Calculated properties

1. amorphous-phase TiO2, reaction Ti-O + CH3OH → Ti-OCH3 + H-O of one molecule with one Ti-O bond, lowest value found among bonds of this type: rev-vdW-DF2 on r²SCAN+rVV10 geometries (remark: barely checked against measurements; a learned potential made the glass; probably about 0.2 eV too low, to judge by coupled cluster on molecules; the search is unsure in glasses with a metal; the molecule may have easier ways to react; the attacked bond doesn't fully break) relative TS energy ΔE_TS (w.r.t. the gas-phase reactant and guest-free glass) 0.31 eV
2. perovskite BaTiO3 with 2 Ba replaced by Sr and 2 Ti by Zr in a supercell of 8 formula units, single SQS, zero stress, space group Cm, pseudocubic a ≤ b ≤ c: PBEsol on r²SCAN+rVV10 geometries (remark: not checked against measurements) mean Born effective charge Z*_aa of Ti 6.12 e, ⟨Z*_bb⟩ of Ti 6.12 e, mean Z*_cc(Ti) 5.37 e, mean Born effective charge Z*_aa of Zr 6.66 e, ⟨Z*_bb⟩ of Zr 6.66 e, mean Z*_cc(Zr) 6.26 e
3. cubic AuAl2 [Fm-3m, #225], unsupported (110) film with a thickness of 1.49 nm, made, thickness of 7 atomic planes: PBEsol on rescaled r²SCAN geometries (remark: not checked against measurements) formation energy per atom relative to the parent bulk crystal at 0 K 0.202 eV per atom, excess energy per unit nominal surface area at 0 K 1.34 J/m^2
4. CuAu-I ordered InGaAs2 [P-4m2, #115], Au dopant on a Ga site (Au(Ga)), In and Ga in alternate (001) planes (the real alloy is mostly random), charge 0, atom: As with 1 Ga at 2.43 Å, 1 Au at 2.52 Å and 2 In at 2.64 Å, 2.5 Å from the defect: r²SCAN ΔSCF (remark: such values missed their lab check; one k-point can split like atoms by about 0.3 eV) initial-state As 3d binding-energy shift with respect to the pristine crystal 0.18 eV
5. decomposition of adsorbed SiF2N(CH3)2 to adsorbed N(CH3)2 and adsorbed SiF2 on Co/Si-terminated CoSi2(110): harmonic transition-state theory on r²SCAN+rVV10//rev-vdW-DF2 (remark: the same calculation in rev-vdW-DF2 missed its lab check on barriers; the saddle has no imaginary mode on a rigid slab) log10 of the rate constant of the forward reaction in s⁻¹ at 200 °C 5.1, log10 of the rate constant of the forward reaction in s⁻¹ at 300 °C 6.5, log10 of the rate constant of the forward reaction in s⁻¹ at 400 °C 7.6, log10 of the backward rate constant in site⁻¹ s⁻¹ at 300 °C and unit coverages 6.7
6. α-cristobalite SiO2(101) with 4.9 single silanols per nm², C atom (in C2H6O2Sb; bonded to 2 H, O and C) of the adsorbed product of the step O-Sb(OEt)2* + H2O → O-Sb(OH)(OEt)* + EtOH (earlier: Sb(OEt)3 binds at O-H and loses OEt as EtOH), coverage 0.61 per nm²: r²SCAN ΔSCF on r²SCAN+rVV10 geometries (remark: not checked against measurements; the product may have lower forms) initial-state part of the C 1s shift (relative to C bonded to 2 H, O and C in gaseous Sb(OEt)3) 0.96 eV
7. O vacancy near the interface of SiO2 with the polar basal-plane faces of 4H-SiC, model 3, 2.3 Å into amorphous SiO2 from interface 2 (C face, (000-1), of 4H-SiC), site bonded to 2 Si: DFT (r2SCAN) (remark: one site in one model; shallow levels aren't counted) energetically favoured defect charge q throughout the energy gap of 4H-SiC 0.00 e
8. Ti substituting for Sc at the coincidence interface of Al3Sc(111) with N-terminated wurtzite AlN(000-1), one solute atom per 1.16 nm², matched at 4:13 surface cells, rotated by 13.9°, AlN strained by 3.2% and 3.2%: RPBE (remark: not checked against measurements; an idealized interface, with no sites tried inside the AlN) energy change on moving the solute from a substitutional site in bulk Al3Sc to the most stable segregation site 0.05 eV
9. hexagonal Ti2AlN [P63/mmc, #194], C bound to the N vacancy, C coordination: 6 Ti, incl. E_f(V_N) vs. elemental N, C source: CH4, H2 released: DFT (r2SCAN) (remark: not checked against measurements) solution energy E_sol excluding zero-point energy 3.08 eV, E_sol (with ZPE) 2.53 eV
10. vacuum-separated HfO2 (100) slab containing 6 cation planes and constructed from the nonpolar orthorhombic structure (space group Pbcn), clean surfaces, biaxial strain ε = -3%, indices of the 4.9 × 5.7 × 5.2 Å bulk cell: r²SCAN+rVV10 (remark: not checked against measurements; it may have no barrier to the lower form; only metastable) ECN of cation layer 1 from the higher-vacuum-level face 4.9, ECN of cation layer 2 from the higher-vacuum-level face 6.2, ECN of cation layer 3 from the higher-vacuum-level face 5.6, ECN of cation layer 4 from the higher-vacuum-level face 5.9, ECN of cation layer 5 from the higher-vacuum-level face 6.6, ECN of cation layer 6 from the higher-vacuum-level face 5.0
11. a-In-Zn-O (cation ratio In:Zn = 1:2), O atom (bonded to 4 Zn; 3.96 Å from the defect) at an O vacancy (charge +2; the missing O was bonded to 3 Zn; nearest metals Zn at 2.1 Å, Zn at 2.2 Å, Zn at 2.8 Å, Zn at 2.8 Å and Zn at 3.2 Å): LAK on r²SCAN geometries (remark: such values missed their lab check; a learned potential made the glass) ¹⁷O QCC (C_Q) 1.46 MHz
12. HF attack on a MoO2(OH)-OMoO2OH cluster representing MoO3 with Mo–O bond rupture in aqueous medium, with 1 additional explicit H₂O, etchant 1 mol/L, path beginning with the incoming ligand binding to the metal: PBE0-D3(BJ)/SMD//B3LYP-D4 (remark: this method missed its lab check; no saddle was found, so a constrained structure stands in for it; includes the metal's uptake of water; the metal may hold too few waters; forms with a further bridge, which can be much lower, were left out) Gibbs free energy change ΔG on going from the separated reactants to the second TS (Mo–O scission) at 25 °C 27.5 kJ/mol